A 2D sheet of α-SnS (1L nanosheet) was studied in r2SCAN+rVV10, where its cleavage energy equals 0.51 J/m2. Within DFT-PBE, tetragonal CoNiAl2(110) surface (P4/mmm) (thickness t = 8.2 Å) is found to have a mean distance to the nearest neighbour of 2.443 Å, a distance between the film's outermost nuclei of 6.311 Å and a shortest distance between two atoms of 2.396 Å.